DFT results

compound	system	theory	remark	log₁₀(D₀ / cm² s⁻¹) for charge state +2, 100–400 °C
oxygen vacancy in amorphous In–Ga–O (In:Ga = 1:1)	180-atom cell, configuration 1	HSE06 (relaxed in HSE06) + transition-state theory with r2SCAN prefactors	a learned potential made the glass; not checked against measurements	-1.6